First-principles data

We ran DFT-r2SCAN on Sn<sub>5</sub>ZnSr in C2/m, no. 12 and found that its density is 5.75 g cm⁻³, its energy relative to the most stable decomposition products is 52 meV atom⁻¹, its cohesive energy E<sub>c</sub> is 3.02 eV/atom and its DOS at E<sub>F</sub> is 0.12 per eV per atom.

We ran r2SCAN+rVV10 on InCsO<sub>2</sub> in I-42d, no. 122 and found that its density is 5.66 g cm⁻³, its energy relative to the most stable decomposition products is 14 meV atom⁻¹ and its cohesive energy E<sub>c</sub> is 4.01 eV/atom.

When Ca9C2Sb2Te in P-3m1 is calculated with DFT-r2SCAN, the density is 3.33 g cm⁻³, the energy relative to the most stable decomposition products is 74 meV atom⁻¹ and the cohesive energy E<sub>c</sub> is 3.68 eV/atom.

When IrWSe5 in P-1 is calculated with r2SCAN+rVV10, the density is 8.15 g cm⁻³, the energy relative to the most stable decomposition products is 87 meV atom⁻¹, the cohesive energy E<sub>c</sub> is 4.58 eV/atom and the DOS at E<sub>F</sub> is 0.27 per eV per atom.

When Sc3AlN4 in P3m1 is calculated with DFT-r2SCAN, the density is 3.99 g cm⁻³, the cohesive energy E<sub>c</sub> is 6.26 eV/atom and the DOS at E<sub>F</sub> is 0.171 per eV per atom.

When AlHfO<sub>5</sub>B in Cc, no. 9 is calculated with DFT-r2SCAN, the density is 6.05 g cm⁻³, the energy relative to the most stable decomposition products is 35 meV atom⁻¹ and the cohesive energy E<sub>c</sub> is 7.04 eV/atom.

We ran DFT-r2SCAN on SmCuHg in P63/mmc and found that its density is 10.62 g cm⁻³ and its DOS at E<sub>F</sub> is 0.559 per eV per atom.

When Mn<sub>2</sub>Ti<sub>4</sub>N in Fd-3m, no. 227 is calculated with DFT-r2SCAN, the density is 5.52 g cm⁻³, the energy relative to the most stable decomposition products is 34 meV atom⁻¹, the cohesive energy E<sub>c</sub> is 4.94 eV/atom and the DOS at E<sub>F</sub> is 0.63 per eV per atom.

We ran DFT-r2SCAN on Mg4TaN4 in P-1 and found that its density is 5.24 g cm⁻³, its energy relative to the most stable decomposition products is 54 meV atom⁻¹ and its cohesive energy E<sub>c</sub> is 4.86 eV/atom.

When VO<sub>2</sub>F in P3<sub>1</sub>, no. 144 is calculated with DFT-r2SCAN, the density is 3.52 g cm⁻³ and the cohesive energy E<sub>c</sub> is 5.45 eV/atom.

We ran r2SCAN+rVV10 on Zr2PtSb3 in P-4m2 and found that its density is 9.25 g cm⁻³, its cohesive energy E<sub>c</sub> is 5.14 eV/atom and its DOS at E<sub>F</sub> is 0.479 per eV per atom.

When NbAlPtO<sub>6</sub> in P-1, no. 2 is calculated with DFT-r2SCAN, the density is 7.35 g cm⁻³, the energy relative to the most stable decomposition products is 30 meV atom⁻¹ and the cohesive energy E<sub>c</sub> is 5.88 eV/atom.